## (0001)-oriented β-Si3N4 with surface concentrations of 6.0 × 10¹⁴ NH2/cm² and 6.0 × 10¹⁴ NH/cm², Hf atom (in C13H17HfO; bonded to O and 10 C, and to N of the surface) of the adsorbed product of the step N-H* + Hf(MeCp)2Me(OMe) → N-Hf(MeCp)2(OMe)* + CH4, surface concentration Γ = 0.67 nm⁻²
PBEsol ΔSCF on r2SCAN+rVV10 geometries results
remark: not checked against measurements; the product may have lower forms; less sure for a transition metal in a compound
core-level Hf 4f7/2 binding-energy shift (relative to Hf bonded to O and 11 C in gaseous Hf(MeCp)2Me(OMe)): -0.65 eV

## (101) surface of α-cristobalite SiO2 with a single-silanol density of 4.9 nm⁻², Hf atom (in C13H17HfO4; bonded to O and 6 C, and to 2 O of the surface) of the adsorbed product of the step O-Hf(MeCp)2(OMe)* + O3 → O-Hf(MeCp)(OMe)(MeCpO3)* (earlier: Hf(MeCp)2Me(OMe) binds at O-H and loses Me as CH4), surface concentration Γ = 0.61 nm⁻²
PBEsol ΔSCF on r2SCAN+rVV10 geometries results
remark: not checked against measurements; the product may have lower forms; less sure for a transition metal in a compound
core-level Hf 4f7/2 binding-energy shift (relative to Hf bonded to O and 11 C in gaseous Hf(MeCp)2Me(OMe)): 1.03 eV

## a-HfO2 with OH coverage of 6.7 nm⁻², surface Hf atom (bonded to 6 O, and to S of the adsorbate; 3.3 Å below the adsorbate-free surface's top heavy atom) beside intact adsorbed BuSH, surface concentration Γ = 0.84 nm⁻²
PBEsol ΔSCF on r2SCAN+rVV10 geometries results
remark: its lab check passed, but had no case like this; one small patch, and a learned potential made the glass; less sure for a transition metal in a compound
core-level Hf 4f7/2 binding-energy shift (relative to the substrate's own line): 0.18 eV

## θ-TaN(0001), with a full layer of NH in the places of the next N, Hf atom (in Cl3Hf; bonded to 3 Cl, and to 3 N of the surface) of the adsorbed product of the step N-H* + HfCl4 → N-HfCl3* + HCl, coverage 1.12 per nm²
RPBE ΔSCF on r2SCAN+rVV10 geometries results
remark: not checked against measurements; an idealized termination; the slab is probably too thin, so it may be 0.4 eV off; the product may have lower forms; less sure for a transition metal in a compound
core-level Hf 4f7/2 binding-energy shift (relative to Hf bonded to 4 Cl in gaseous HfCl4, after adding the adsorbate-free surface's work function): -5.70 eV